Relaxed structures from a DFT study of interstitial Mo in Ge4Se3S (P-1)

They can include metastable forms and reference structures, such as a clean host or a free molecule. Learned potentials proposed many of the starting structures, and made any amorphous part.

A periodic cell (Ge32MoS8Se24, charge +4, atomic moments summing to 1.7 μB), relaxed in r2SCAN+rVV10 with forces of up to 0.15 eV/Å left:
65
Lattice="-11.7588 0.0165 -0.0215 3.5389 -2.9523 -10.8487 -3.7098 -11.5476 0.0072" pbc="T T T"
Ge -7.278 -7.483 -9.975
Ge -1.222 -7.579 -9.573
Ge -5.856 -13.385 -9.504
Ge 1.209 -4.762 -9.475
Ge -11.759 -13.543 -9.444
Ge -3.431 -10.53 -9.388
Ge -4.53 -4.749 -9.381
Ge -9.318 -10.529 -9.215
Se -3.693 -8.006 -9.179
Se -1.288 -5.08 -9.166
Se -2.507 -13.797 -9.122
Se -8.372 -13.747 -9.15
Se -0.04 -10.989 -9.057
Se -5.921 -10.888 -9.127
Se -7.112 -5.081 -9.126
Se -9.588 -8.009 -8.93
Se -6.517 -8.047 -6.984
Se -0.812 -7.936 -6.96
S -10.136 -5.077 -6.994
S -4.151 -5.076 -7.013
Se -1.756 -2.121 -6.998
S -2.929 -10.893 -6.91
Se -7.615 -2.35 -6.892
S -8.88 -11.021 -6.81
Ge -7.806 -4.776 -6.781
Ge -0.664 -10.406 -6.748
Ge -4.004 -7.495 -6.653
Ge -10.197 -7.373 -6.561
Ge -1.77 -4.655 -6.648
Ge -5.028 -2.01 -6.622
Ge 0.759 -1.806 -6.616
Ge -6.563 -10.362 -5.854
Ge -10.359 -10.271 -5.114
Ge -7.452 -6.756 -5.112
Ge -2.144 -6.948 -4.062
Ge -5.426 -3.857 -4.078
Ge -9.158 -1.171 -4.053
Ge -4.319 -9.793 -3.979
Mo -9.52 -7.973 -4.043
Ge 0.337 -3.941 -4.006
Ge -3.106 -1.2 -3.972
Se -10.328 -12.361 -3.88
S -7.692 -9.551 -3.86
Se -5.358 -6.402 -3.916
S -1.953 -9.355 -3.765
S -9.066 -3.581 -3.785
Se -4.303 -12.332 -3.664
S -3.052 -3.589 -3.701
Se -11.464 -6.414 -3.594
Se -10.563 -9.311 -1.898
Se -8.44 -6.642 -1.925
Se -6.09 -3.542 -1.608
Se -9.426 -0.664 -1.554
Ge -13.109 -9.627 -1.461
Se -4.832 -9.358 -1.54
Se -2.632 -6.468 -1.537
Ge -8.582 -4.098 -1.495
Se -11.948 -3.548 -1.454
Se -3.58 -0.753 -1.511
Ge -7.339 -9.772 -1.427
Ge -5.154 -6.845 -1.317
Ge -2.754 -3.953 -1.303
Ge -6.108 -0.955 -1.267
Ge -0.169 -0.989 -1.162
Ge -10.503 -7.147 -0.605

A periodic cell (Ge32MoS8Se24, charge +4, atomic moments summing to 1.7 μB), relaxed in r2SCAN+rVV10:
65
Lattice="-11.7588 0.0165 -0.0215 3.5389 -2.9523 -10.8487 -3.7098 -11.5476 0.0072" pbc="T T T"
Ge -1.183 -7.558 -9.773
Ge -11.768 -13.49 -9.591
Ge -5.913 -13.446 -9.622
Ge -9.253 -10.582 -9.467
Ge -6.817 -7.636 -9.517
Ge -4.539 -4.749 -9.364
Se -8.41 -13.745 -9.302
Se -0.038 -10.956 -9.329
Ge -3.382 -10.459 -9.327
Se -9.323 -8.038 -9.271
Se -7.081 -5.134 -9.264
Ge 1.213 -4.877 -9.331
Se -2.522 -13.857 -9.239
Se -5.904 -10.91 -9.191
Se -3.487 -7.909 -8.872
Se -1.328 -5.225 -8.893
Se -0.494 -8.126 -7.221
S -8.911 -10.907 -7.083
Se -7.639 -2.219 -7.091
S -2.897 -10.965 -7.034
S -9.961 -5.157 -7.045
Se -1.694 -2.102 -6.978
Se -6.6 -8.067 -6.894
S -4.251 -4.909 -6.94
Ge -2.851 -13.369 -6.757
Ge -8.836 -13.319 -6.811
Ge -12.269 -10.662 -6.844
Ge -9.793 -7.55 -6.767
Mo -2.463 -6.537 -6.774
Ge -7.564 -4.766 -6.789
Ge -6.551 -10.623 -6.713
Ge -1.831 -4.19 -5.8
Ge -4.512 -7.751 -5.708
Ge -5.523 -3.887 -4.386
Ge -1.777 -7.103 -4.264
Ge -6.922 -12.411 -4.168
Ge -10.214 -9.81 -4.185
Ge -8.051 -6.994 -4.165
Ge -11.337 -4.047 -4.15
Ge -9.004 -1.166 -4.237
Ge -4.171 -9.712 -4.022
Se -10.193 -12.339 -3.856
Se -4.339 -12.133 -3.912
Se -11.189 -6.542 -3.851
Se -5.526 -6.437 -3.854
S -9.027 -3.612 -3.907
S -3.116 -3.394 -3.935
S -7.834 -9.395 -3.802
S -1.851 -9.393 -3.812
Se -2.435 -6.448 -1.945
Se -6.004 -3.629 -1.782
Se -11.879 -3.501 -1.769
Se -4.865 -9.327 -1.698
Se -9.444 -0.705 -1.712
Se -10.687 -9.413 -1.645
Se -8.3 -6.482 -1.642
Se -3.578 -0.707 -1.643
Ge -8.519 -3.938 -1.488
Ge -2.589 -3.928 -1.537
Ge -7.439 -9.709 -1.429
Ge -6.094 -1.114 -1.353
Ge -0.18 -0.971 -1.352
Ge -13.183 -9.757 -1.311
Ge -4.878 -6.832 -1.319
Ge -10.77 -6.91 -1.226

A periodic cell (Ge32MoS8Se24, charge +3, atomic moments summing to 2.5 μB), relaxed in r2SCAN+rVV10 with forces of up to 0.22 eV/Å left:
65
Lattice="-11.7588 0.0165 -0.0215 3.5389 -2.9523 -10.8487 -3.7098 -11.5476 0.0072" pbc="T T T"
Ge -11.893 -13.357 -9.633
Ge -5.934 -13.356 -9.573
Ge -3.507 -10.482 -9.482
Ge -1.075 -7.683 -9.486
Ge -6.934 -7.589 -9.515
Ge -9.3 -10.529 -9.433
Ge -4.515 -4.754 -9.39
Ge 1.306 -4.745 -9.409
Se -8.424 -13.754 -9.232
Se -0.113 -10.889 -9.15
Se -6.016 -10.835 -9.212
Se -9.443 -7.989 -9.231
Se -3.572 -7.97 -9.165
Se -2.561 -13.799 -9.068
Se -7.036 -5.069 -9.129
Se -1.164 -5.14 -9.14
S -8.888 -10.854 -7.061
S -3.081 -10.842 -7.017
Se -6.536 -7.906 -7.012
S -9.91 -5.218 -6.977
S -4.051 -5.078 -6.997
Se -7.546 -2.205 -7.036
Se -1.813 -2.153 -6.995
Se -0.618 -8.045 -6.932
Ge -0.753 -10.494 -6.789
Ge -8.703 -13.265 -6.733
Ge -6.507 -10.444 -6.696
Ge -9.809 -7.719 -6.707
Ge -4.025 -7.507 -6.653
Ge -1.7 -4.676 -6.693
Ge -3.113 -13.193 -6.624
Ge -7.503 -4.749 -6.545
Ge -12.188 -12.473 -5.083
Ge -11.062 -4.489 -4.925
Ge -10.158 -9.626 -4.147
Ge -7.883 -6.918 -4.052
Ge -2.084 -6.875 -4.086
Ge -5.455 -3.912 -4.085
Ge -3.227 -1.113 -4.125
Ge -4.437 -9.564 -4.023
Se -10.082 -12.179 -3.915
S -8.787 -3.793 -3.917
Mo -10.547 -2.067 -3.94
S -7.8 -9.324 -3.76
S -2.045 -9.287 -3.803
Se -11.296 -6.635 -3.826
Se -5.381 -6.452 -3.777
S -3.057 -3.507 -3.829
Se -4.496 -12.084 -3.564
Se -11.703 -3.443 -1.906
Se -9.505 -0.761 -1.881
Se -10.8 -9.356 -1.655
Se -8.296 -6.506 -1.556
Se -2.437 -6.37 -1.603
Se -5.946 -3.552 -1.605
Se -3.672 -0.644 -1.597
Ge -13.333 -9.741 -1.521
Se -4.915 -9.256 -1.511
Ge -8.478 -3.967 -1.466
Ge -2.503 -3.807 -1.514
Ge -7.456 -9.647 -1.371
Ge -4.952 -6.706 -1.263
Ge -6.166 -1.041 -1.307
Ge -10.795 -6.832 -1.209
Ge -0.066 -1.132 -0.97

A periodic cell (Ge32MoS8Se24, charge +3, atomic moments summing to 2.5 μB), relaxed in r2SCAN+rVV10 with forces of up to 0.15 eV/Å left:
65
Lattice="-11.7588 0.0165 -0.0215 3.5389 -2.9523 -10.8487 -3.7098 -11.5476 0.0072" pbc="T T T"
Ge -4.605 -4.741 -9.832
Ge -11.846 -13.405 -9.548
Ge -5.987 -13.439 -9.472
Ge -3.462 -10.6 -9.494
Ge -1.019 -7.694 -9.537
Ge -9.314 -10.603 -9.387
Ge -6.89 -7.57 -9.423
Ge 1.434 -4.777 -9.426
Se -2.587 -13.802 -9.266
Se -3.536 -8.061 -9.279
Se -1.077 -5.148 -9.291
Se -5.998 -10.889 -9.229
Se -0.087 -10.885 -9.229
Se -9.388 -8.046 -9.175
Se -8.505 -13.899 -9.093
Se -6.922 -5.02 -8.978
S -3.909 -5.211 -7.311
S -3.022 -10.909 -7.112
Se -6.46 -7.969 -6.98
Se -0.674 -7.989 -7.022
S -10.098 -5.145 -6.994
Mo -5.703 -3.581 -6.966
Se -1.807 -2.223 -7.023
Se -7.81 -2.097 -6.977
S -8.77 -10.808 -6.891
Ge -3.002 -13.318 -6.775
Ge -0.644 -10.53 -6.75
Ge -3.948 -7.62 -6.786
Ge -1.572 -4.746 -6.79
Ge -6.339 -10.487 -6.724
Ge -9.934 -7.573 -6.692
Ge -8.068 -4.554 -5.98
Ge -8.775 -12.835 -5.824
Ge -12.776 -12.668 -4.337
Ge -4.393 -9.698 -4.152
Ge -2.026 -6.963 -4.152
Ge -5.283 -4.106 -4.216
Ge -10.28 -9.54 -4.148
Ge -7.87 -6.891 -4.127
Ge 0.294 -4.002 -4.146
Ge -3.067 -1.258 -4.058
Se -4.364 -12.286 -3.902
Se -10.251 -12.151 -3.885
S -9.009 -3.56 -3.911
S -2.006 -9.376 -3.807
S -7.881 -9.273 -3.813
Se -11.266 -6.5 -3.841
Se -5.334 -6.544 -3.846
S -2.986 -3.613 -3.805
Se -5.929 -3.6 -1.809
Se -9.466 -0.694 -1.781
Se -8.344 -6.446 -1.66
Se -3.573 -0.661 -1.702
Se -10.801 -9.356 -1.641
Se -4.907 -9.367 -1.647
Se -2.427 -6.493 -1.625
Se -11.778 -3.592 -1.643
Ge -13.329 -9.699 -1.46
Ge -8.417 -3.951 -1.453
Ge -7.427 -9.633 -1.431
Ge -6.021 -1.112 -1.353
Ge -0.188 -1.081 -1.358
Ge -10.877 -6.819 -1.328
Ge -4.923 -6.847 -1.274
Ge -2.523 -3.983 -1.332

A periodic cell (Ge32MoS8Se24, charge +2, atomic moments summing to 1.6 μB), relaxed in r2SCAN+rVV10 with forces of up to 0.23 eV/Å left:
65
Lattice="-11.7588 0.0165 -0.0215 3.5389 -2.9523 -10.8487 -3.7098 -11.5476 0.0072" pbc="T T T"
Ge -11.787 -13.437 -9.808
Ge -1.129 -7.645 -9.665
Ge -5.749 -13.435 -9.601
Ge -6.966 -7.794 -9.605
Ge -4.459 -4.855 -9.492
Ge -9.418 -10.7 -9.353
Ge -3.419 -10.485 -9.412
Se -8.244 -13.846 -9.295
Se -5.959 -10.928 -9.259
Se -9.481 -8.135 -9.261
Se -3.635 -7.944 -9.323
Se -6.995 -5.245 -9.324
Ge 1.43 -4.759 -9.331
Se -1.111 -5.133 -9.207
Se -2.383 -13.746 -8.972
Se -0.207 -11.103 -8.962
Se -7.407 -2.414 -7.254
Se -6.528 -8.051 -7.092
Se -0.643 -7.876 -7.06
S -4.11 -5.145 -7.106
S -8.861 -10.996 -7.045
S -3.18 -10.64 -6.988
S -9.869 -5.228 -7.047
Se -1.792 -2.297 -6.994
Mo -1.329 -12.446 -6.891
Ge -6.453 -10.591 -6.766
Ge -9.851 -7.645 -6.776
Ge -4.026 -7.566 -6.817
Ge -7.475 -4.947 -6.808
Ge -4.949 -1.838 -6.779
Ge -1.747 -4.841 -6.71
Ge -1.045 -10.041 -6.06
Ge 0.362 -1.986 -5.888
Ge -8.786 -1.352 -4.321
Ge -10.221 -9.828 -4.193
Ge -4.44 -9.726 -4.249
Ge -7.91 -7.004 -4.206
Ge -5.41 -4.052 -4.167
Ge -3.194 -1.239 -4.159
Ge -2.092 -6.819 -4.143
Ge -11.186 -4.042 -4.122
Se -10.087 -12.37 -3.887
Se -4.353 -12.296 -3.868
S -7.857 -9.431 -3.868
S -2.023 -9.292 -3.877
Se -5.39 -6.592 -3.861
Se -11.286 -6.53 -3.919
S -8.829 -3.699 -3.865
S -3.028 -3.65 -3.814
Se -9.365 -0.735 -1.859
Se -10.743 -9.407 -1.712
Se -4.886 -9.431 -1.714
Se -8.348 -6.544 -1.692
Se -5.906 -3.673 -1.653
Se -11.795 -3.623 -1.707
Se -3.495 -0.743 -1.652
Se -2.476 -6.505 -1.631
Ge -7.41 -9.746 -1.477
Ge -13.21 -9.808 -1.425
Ge -10.851 -6.865 -1.381
Ge -4.987 -6.9 -1.359
Ge -8.428 -4.023 -1.416
Ge -2.593 -3.964 -1.435
Ge -5.989 -1.141 -1.327
Ge -0.04 -1.146 -1.306

A periodic cell (Ge32MoS8Se24, charge +2, atomic moments summing to 1.7 μB), relaxed in r2SCAN+rVV10 with forces of up to 0.19 eV/Å left:
65
Lattice="-11.7588 0.0165 -0.0215 3.5389 -2.9523 -10.8487 -3.7098 -11.5476 0.0072" pbc="T T T"
Ge -9.446 -10.498 -9.891
Ge -5.806 -13.491 -9.539
Ge -3.401 -10.566 -9.464
Ge -7.09 -7.696 -9.489
Ge -1.217 -7.701 -9.51
Ge -4.53 -4.861 -9.506
Ge -11.679 -13.364 -9.434
Ge 1.37 -4.886 -9.379
Se -8.321 -13.862 -9.292
Se -5.9 -10.951 -9.282
Se -3.728 -8.038 -9.282
Se -7.07 -5.142 -9.255
Se -2.417 -13.87 -9.158
Se -1.166 -5.152 -9.22
Se -9.626 -8.13 -9.094
Se 0.024 -10.835 -8.958
S -8.719 -10.996 -7.315
S -4.106 -5.163 -7.122
S -3.128 -10.963 -7.018
Mo -10.495 -9.392 -6.954
Se -6.646 -8.016 -7.027
Se -7.54 -2.226 -6.998
Se -1.744 -2.239 -7.033
Se -0.955 -7.909 -6.948
S -9.839 -5.108 -6.931
Ge -6.396 -10.545 -6.776
Ge -4.117 -7.58 -6.785
Ge -5.027 -1.841 -6.814
Ge -1.727 -4.781 -6.743
Ge -7.407 -4.749 -6.746
Ge 0.757 -1.826 -6.688
Ge -1.096 -10.278 -6.06
Ge -9.813 -7.189 -5.956
Ge -10.053 -9.906 -4.289
Ge -2.067 -6.937 -4.325
Ge -4.477 -9.781 -4.154
Ge -5.462 -3.964 -4.152
Ge 0.428 -3.865 -4.156
Ge -8.943 -1.17 -4.176
Ge -3.106 -1.2 -4.15
Ge -7.838 -7.02 -4.086
Se -10.11 -12.358 -3.869
S -2.026 -9.373 -3.887
Se -5.386 -6.54 -3.889
Se -11.296 -6.445 -3.938
Se -4.293 -12.304 -3.835
S -7.768 -9.407 -3.819
S -8.941 -3.561 -3.823
S -3.081 -3.614 -3.81
Se -10.713 -9.405 -1.852
Se -8.361 -6.482 -1.679
Se -2.473 -6.496 -1.732
Se -11.87 -3.614 -1.671
Se -5.98 -3.624 -1.65
Se -9.407 -0.705 -1.69
Se -4.815 -9.403 -1.625
Se -3.505 -0.726 -1.63
Ge -13.19 -9.756 -1.475
Ge -7.325 -9.754 -1.361
Ge -10.821 -6.919 -1.402
Ge -4.959 -6.872 -1.355
Ge -2.637 -3.953 -1.444
Ge -8.5 -3.912 -1.438
Ge -6.006 -1.094 -1.316
Ge -0.174 -1.09 -1.338

A periodic cell (Ge32MoS8Se24, charge +1, atomic moments summing to 2.4 μB), relaxed in r2SCAN+rVV10 with forces of up to 0.11 eV/Å left:
65
Lattice="-11.7588 0.0165 -0.0215 3.5389 -2.9523 -10.8487 -3.7098 -11.5476 0.0072" pbc="T T T"
Ge -4.825 -4.539 -10.158
Ge -1.172 -7.616 -9.698
Ge -11.813 -13.441 -9.513
Ge -5.935 -13.449 -9.493
Ge -3.453 -10.572 -9.457
Ge -6.951 -7.635 -9.498
Ge 1.297 -4.825 -9.451
Ge -9.299 -10.594 -9.405
Se -3.622 -8.015 -9.311
Se -1.24 -5.149 -9.271
Se -2.55 -13.833 -9.199
Se -8.446 -13.732 -9.215
Se -5.967 -10.915 -9.194
Se -0.074 -10.919 -9.223
Se -9.468 -8.045 -9.226
Se -7.109 -5.107 -9.218
S -3.003 -10.95 -7.07
Se -0.652 -8.026 -7.057
S -10 -5.145 -7.08
S -8.878 -10.923 -7.031
Se -6.516 -7.967 -6.984
Se -7.67 -2.185 -6.984
Se -1.779 -2.239 -6.976
Ge -3.974 -7.648 -6.781
S -3.991 -5.238 -6.847
Ge -2.967 -13.359 -6.707
Ge -0.624 -10.602 -6.741
Ge -6.499 -10.518 -6.694
Ge -9.879 -7.531 -6.749
Ge -1.633 -4.781 -6.702
Ge -7.596 -4.722 -6.68
Ge -5.139 -1.806 -6.666
Ge -1.642 -7.325 -4.682
Mo -3.44 -5.453 -4.378
Ge -8.164 -6.977 -4.173
Ge -5.703 -4.147 -4.239
Ge -8.96 -1.246 -4.246
Ge -6.763 -12.664 -4.138
Ge -10.316 -9.788 -4.096
Ge -4.312 -9.718 -4.074
Ge 0.352 -3.956 -4.03
Se -10.192 -12.328 -3.855
S -1.894 -9.509 -3.771
S -7.958 -9.362 -3.791
Se -11.196 -6.531 -3.798
S -8.942 -3.591 -3.793
Se -4.274 -12.229 -3.75
Se -5.64 -6.678 -3.727
S -2.552 -3.403 -3.629
Se -2.637 -6.329 -1.952
Se -5.897 -3.646 -1.721
Se -10.743 -9.404 -1.588
Se -4.878 -9.376 -1.582
Se -8.406 -6.444 -1.624
Se -3.576 -0.658 -1.643
Se -9.461 -0.635 -1.593
Se -11.692 -3.618 -1.511
Ge -7.427 -9.678 -1.402
Ge -13.257 -9.616 -1.373
Ge -8.443 -3.914 -1.446
Ge -6.031 -1.132 -1.372
Ge -10.88 -6.874 -1.245
Ge -5.013 -6.845 -1.216
Ge -2.466 -3.901 -1.23
Ge -0.195 -1.099 -1.221

A periodic cell (Ge32MoS8Se24, charge +1, atomic moments summing to 2.5 μB), relaxed in r2SCAN+rVV10:
65
Lattice="-11.7588 0.0165 -0.0215 3.5389 -2.9523 -10.8487 -3.7098 -11.5476 0.0072" pbc="T T T"
Ge -4.559 -4.719 -9.775
Ge -11.724 -13.296 -9.554
Ge -5.946 -13.446 -9.536
Ge -3.47 -10.595 -9.509
Ge -9.346 -10.501 -9.479
Ge -1.047 -7.648 -9.535
Ge -6.937 -7.537 -9.469
Ge 1.458 -4.746 -9.389
Se -5.997 -10.888 -9.263
Se -0.12 -10.788 -9.269
Se -3.565 -8.056 -9.307
Se -9.441 -7.953 -9.256
Se -2.471 -13.778 -9.228
Se -1.084 -5.114 -9.213
Se -8.409 -13.891 -9.086
Se -6.956 -4.986 -9.051
S -3.982 -5.243 -7.27
S -3.016 -10.898 -7.117
Se -1.756 -2.188 -7.053
S -8.854 -10.744 -7.047
Se -6.507 -7.955 -7.01
Se -0.699 -7.952 -7.032
S -10.02 -5.142 -6.974
Se -7.691 -1.936 -7.017
Mo -5.982 -3.843 -6.895
Ge -6.443 -10.495 -6.754
Ge -0.64 -10.482 -6.764
Ge -3.97 -7.642 -6.792
Ge -2.955 -13.301 -6.744
Ge -9.948 -7.564 -6.743
Ge -1.622 -4.696 -6.735
Ge -9.024 -12.891 -6.068
Ge -8.006 -4.894 -5.732
Ge -12.838 -12.599 -4.286
Ge -7.943 -7.085 -4.291
Ge -5.279 -4.128 -4.253
Ge -10.095 -9.708 -4.152
Ge -2.054 -6.976 -4.161
Ge 0.28 -4.006 -4.173
Ge -4.369 -9.734 -4.142
Ge -3.154 -1.141 -4.068
Se -4.351 -12.283 -3.867
Se -5.415 -6.575 -3.897
Se -11.306 -6.5 -3.855
S -3.002 -3.634 -3.86
S -9.037 -3.504 -3.941
Se -10.296 -12.251 -3.844
S -7.724 -9.78 -3.803
S -1.974 -9.381 -3.811
Se -8.366 -6.445 -1.789
Se -5.966 -3.64 -1.848
Se -10.743 -9.36 -1.673
Se -2.488 -6.528 -1.656
Se -11.83 -3.582 -1.688
Se -9.445 -0.687 -1.734
Se -4.886 -9.411 -1.648
Ge -7.409 -9.839 -1.461
Ge -13.269 -9.69 -1.458
Ge -8.474 -3.964 -1.522
Se -3.501 -0.867 -1.55
Ge -10.845 -6.834 -1.353
Ge -2.594 -3.993 -1.435
Ge -0.184 -1.058 -1.366
Ge -5 -6.889 -1.342
Ge -5.986 -1.175 -1.304

A periodic cell (Ge32MoS8Se24), relaxed in r2SCAN+rVV10 with forces of up to 0.10 eV/Å left:
65
Lattice="-11.7588 0.0165 -0.0215 3.5389 -2.9523 -10.8487 -3.7098 -11.5476 0.0072" pbc="T T T"
Ge -11.827 -13.492 -9.591
Ge -5.938 -13.408 -9.465
Ge -6.967 -7.699 -9.525
Ge -1.228 -7.684 -9.531
Ge -9.418 -10.628 -9.439
Ge 1.303 -4.856 -9.435
Ge -4.56 -4.735 -9.413
Se -0.222 -10.969 -9.291
Se -9.485 -8.05 -9.29
Se -2.559 -13.861 -9.206
Se -8.431 -13.76 -9.155
Ge -3.514 -10.596 -9.245
Se -7.066 -5.155 -9.22
Se -1.225 -5.19 -9.156
Se -6.01 -10.906 -9.006
Se -3.618 -8.055 -8.833
S -9.968 -5.192 -7.09
Se -7.729 -2.269 -7.07
S -2.934 -11.077 -6.951
S -9.416 -10.842 -7.049
Se -0.41 -8.19 -7.02
Se -6.583 -7.976 -6.958
S -4.167 -5.067 -6.98
Se -1.797 -2.293 -6.955
Ge -9.678 -7.597 -6.779
Ge -11.988 -10.786 -6.736
Ge -7.61 -4.784 -6.722
Ge -1.781 -4.796 -6.678
Ge 0.74 -1.947 -6.675
Ge -8.99 -13.184 -6.648
Ge -6.601 -10.509 -6.472
Ge -4.197 -7.382 -6.402
Ge -4.384 -10.107 -5.215
Ge -1.409 -7.326 -4.912
Ge -7.9 -6.966 -4.202
Ge -12.801 -12.614 -4.066
Ge -10.241 -9.688 -4.065
Mo -3.569 -8.029 -4.099
Ge -5.474 -3.908 -4.103
Ge 0.403 -3.922 -4.129
Ge -3.124 -1.194 -4.105
Se -4.326 -12.317 -3.861
S -7.783 -9.369 -3.867
Se -11.13 -6.484 -3.907
Se -10.25 -12.232 -3.806
S -1.553 -9.597 -3.807
S -3.098 -3.609 -3.79
S -8.996 -3.541 -3.802
Se -5.484 -6.409 -3.568
Se -4.724 -9.242 -1.93
Se -2.599 -6.594 -1.85
Se -8.413 -6.428 -1.663
Se -11.903 -3.613 -1.662
Se -6.042 -3.533 -1.601
Se -9.417 -0.729 -1.56
Se -3.542 -0.668 -1.625
Ge -13.168 -9.676 -1.472
Ge -7.243 -9.641 -1.543
Se -10.587 -9.392 -1.549
Ge -2.662 -4.086 -1.469
Ge -8.584 -3.883 -1.452
Ge -10.864 -6.884 -1.301
Ge -0.17 -1.06 -1.321
Ge -6.058 -0.992 -1.315
Ge -4.936 -6.916 -0.983

A periodic cell (Ge32MoS8Se24, charge -1, atomic moments summing to 0.9 μB), relaxed in r2SCAN+rVV10 with forces of up to 0.12 eV/Å left:
65
Lattice="-11.7588 0.0165 -0.0215 3.5389 -2.9523 -10.8487 -3.7098 -11.5476 0.0072" pbc="T T T"
Ge -9.341 -10.588 -9.75
Ge -7.029 -7.882 -9.763
Ge -11.803 -13.51 -9.567
Se -9.556 -8.035 -9.584
Ge -1.057 -7.719 -9.563
Ge -6.011 -13.308 -9.465
Ge 1.373 -4.851 -9.481
Ge -4.516 -4.806 -9.444
Se -0.168 -10.993 -9.35
Ge -3.651 -10.612 -9.322
Se -2.534 -13.879 -9.212
Se -8.457 -13.81 -9.169
Se -6.216 -10.782 -9.192
Se -3.571 -8.058 -9.218
Se -6.991 -5.287 -9.233
Se -1.119 -5.193 -9.196
Mo -7.92 -9.397 -7.685
S -9.863 -5.313 -7.109
S -3.991 -5.14 -7.058
Se -7.718 -2.328 -7.054
S -3.09 -10.946 -7.025
Se -0.483 -8.137 -7.044
Ge -9.807 -7.667 -6.952
Se -1.797 -2.168 -6.995
S -9.487 -11.014 -6.932
Ge -12.192 -10.703 -6.859
Ge -7.481 -4.879 -6.764
Ge -3.002 -13.319 -6.692
Ge -3.808 -7.541 -6.722
Ge -1.651 -4.699 -6.701
Ge -8.983 -13.316 -6.647
Se -6.321 -7.755 -6.643
Ge -6.649 -10.096 -5.61
Ge -4.287 -9.811 -4.323
Ge -1.846 -7.097 -4.274
Ge -11.23 -4.023 -4.259
Ge -6.778 -12.637 -4.137
Ge -10.418 -9.688 -4.098
Ge -7.905 -6.81 -4.09
Ge -5.466 -3.906 -4.1
Ge -8.995 -1.165 -4.121
Se -4.277 -12.311 -3.868
S -3.074 -3.562 -3.868
Se -10.218 -12.244 -3.779
S -1.615 -9.44 -3.813
Se -11.153 -6.532 -3.836
Se -5.387 -6.427 -3.765
S -8.888 -3.593 -3.791
S -7.948 -9.242 -3.696
Se -4.856 -9.379 -1.785
Se -2.418 -6.51 -1.798
Se -11.838 -3.581 -1.807
Se -10.661 -9.386 -1.575
Se -8.311 -6.428 -1.589
Se -5.971 -3.544 -1.6
Se -9.405 -0.708 -1.617
Se -3.528 -0.666 -1.635
Ge -13.204 -9.672 -1.452
Ge -2.582 -3.975 -1.547
Ge -8.515 -3.895 -1.382
Ge -0.144 -1.086 -1.353
Ge -7.323 -9.691 -1.323
Ge -4.891 -6.878 -1.319
Ge -6.038 -1.021 -1.282
Ge -10.787 -6.843 -1.233

A periodic cell (Ge32MoS8Se24, charge +2, atomic moments summing to 1.7 μB), relaxed in r2SCAN+rVV10 with forces of up to 0.11 eV/Å left:
65
Lattice="-11.7588 0.0165 -0.0215 3.5389 -2.9523 -10.8487 -3.7098 -11.5476 0.0072" pbc="T T T"
Ge -4.859 -4.51 -10.377
Ge -11.932 -13.413 -9.566
Ge -6.017 -13.451 -9.476
Ge -3.483 -10.551 -9.517
Ge -1.054 -7.67 -9.533
Ge -6.871 -7.522 -9.452
Ge -9.303 -10.647 -9.399
Ge 1.387 -4.791 -9.439
Se -2.656 -13.804 -9.273
Se -3.561 -8.015 -9.26
Se -6.005 -10.884 -9.247
Se -0.097 -10.904 -9.23
Se -9.379 -8.071 -9.21
Se -1.125 -5.15 -9.229
Se -8.543 -13.874 -9.111
Se -6.927 -4.974 -9.033
S -3.056 -10.905 -7.136
S -3.905 -5.207 -7.112
Se -0.665 -8.025 -7.011
Se -6.475 -7.935 -6.991
S -10.067 -5.217 -7.006
Mo -5.665 -3.581 -7.003
Se -7.886 -2.225 -7.015
Se -1.856 -2.214 -7.001
S -8.756 -10.862 -6.932
Ge -3.071 -13.308 -6.803
Ge -0.686 -10.542 -6.784
Ge -6.349 -10.458 -6.737
Ge -9.905 -7.629 -6.735
Ge -3.962 -7.578 -6.745
Ge -1.603 -4.747 -6.696
Ge -7.999 -4.691 -6.016
Ge -8.709 -12.946 -5.914
Ge -12.644 -12.798 -4.826
Ge -5.233 -4.096 -4.269
Ge -10.25 -9.604 -4.19
Ge 0.341 -4.051 -4.185
Ge -4.356 -9.744 -4.129
Ge -2.017 -6.996 -4.137
Ge -7.826 -6.936 -4.142
Ge -3.003 -1.211 -4.094
Se -10.212 -12.218 -3.986
S -8.934 -3.629 -3.999
Se -4.242 -12.306 -3.86
S -1.983 -9.394 -3.764
S -7.855 -9.314 -3.832
Se -5.315 -6.567 -3.847
Se -11.257 -6.545 -3.84
S -2.953 -3.601 -3.814
Se -5.906 -3.613 -1.822
Se -9.461 -0.679 -1.772
Se -10.763 -9.403 -1.663
Se -8.328 -6.469 -1.672
Se -11.752 -3.63 -1.666
Se -3.577 -0.673 -1.669
Se -4.903 -9.387 -1.631
Se -2.435 -6.482 -1.623
Ge -8.393 -3.96 -1.532
Ge -13.289 -9.701 -1.417
Ge -7.428 -9.658 -1.427
Ge -2.511 -3.968 -1.362
Ge -6.024 -1.126 -1.42
Ge -10.85 -6.86 -1.335
Ge -4.93 -6.849 -1.288
Ge -0.164 -1.123 -1.331
